## (001)-oriented Sb3N5 surface (Cmcm), 5.2 Å film
PBE results
work function Φ: 5.16 eV